When OsF7 (P-1) is calculated with r2SCAN+rVV10, the EFG V_zz (Os) is 30.2 ×10²¹ V/m², the asymmetry parameter η of the Os EFG tensor is 0.49, the magnitude of C_Q(Os) is 628 MHz and the highest pure quadrupole resonance frequency of osmium is 326 MHz.

When TlOs(PO4)2 (P-3, No. 147) is calculated with r2SCAN, the EFG V_zz (Os) is -4.05 ×10²¹ V/m², the asymmetry parameter η of the Os EFG tensor is 0.32, the magnitude of C_Q(Os) is 84.2 MHz and the highest pure quadrupole resonance frequency of osmium is 42.8 MHz.

When Sr5Ir3O12 (P-62m, No. 189) is calculated with r2SCAN, the EFG V_zz (Ir) is 7.21 ×10²¹ V/m², the asymmetry parameter η of the Ir EFG tensor is 0.53, the magnitude of C_Q(Ir) is 142 MHz and the highest pure quadrupole resonance frequency of iridium is 74.4 MHz.

We ran r2SCAN on Y2Pt4AuGa3 (P-4m2, No. 115) and found that its EFG V_zz (Au) is -16.6 ×10²¹ V/m², its asymmetry parameter η of the Au EFG tensor is 0.00, its magnitude of C_Q(Au) is 219 MHz and its highest pure quadrupole resonance frequency of gold is 110 MHz.

We ran r2SCAN on Y4Al2S (C2/m, No. 12) and found that its EFG V_zz (Al) is 1.94 ×10²¹ V/m², its asymmetry parameter η of the Al EFG tensor is 0.51, its magnitude of C_Q(Al) is 6.88 MHz, its highest pure quadrupole resonance frequency of aluminum is 1.97 MHz, its EFG V_zz (S) is -0.87 ×10²¹ V/m² and its asymmetry parameter η of the S EFG tensor is 0.06.

When Cs3NaIrO4 (C2/c, No. 15) is calculated with r2SCAN, the EFG V_zz (Ir) is 53.7 ×10²¹ V/m² and the asymmetry parameter η of the Ir EFG tensor is 0.03.

When ScRhIrSi2 (I-4m2, No. 119) is calculated with r2SCAN, the EFG V_zz (Ir) is 2.96 ×10²¹ V/m², the asymmetry parameter η of the Ir EFG tensor is 0.00, the magnitude of C_Q(Ir) is 58.3 MHz, the highest pure quadrupole resonance frequency of iridium is 29.2 MHz and the asymmetry parameter η of the Si EFG tensor is 0.31.

When NbPtAu (Cmcm, No. 63) is calculated with r2SCAN, the EFG V_zz (Nb) is 1.10 ×10²¹ V/m², the magnitude of C_Q(Nb) is 8.53 MHz, the highest pure quadrupole resonance frequency of niobium is 1.34 MHz, the EFG V_zz (Pt) is 7.44 ×10²¹ V/m² and the asymmetry parameter η of the Pt EFG tensor is 0.10.